First-principles data

Task: estimate the r2SCAN+U result for tetragonal NpO₆Y₂ (No. 136).
Answer: volume per atom 15 A^3/atom

Task: estimate the r2SCAN result for hexagonal Nb₃S₆Sb₂ (No. 193).
Answer: volume per atom 22 A^3/atom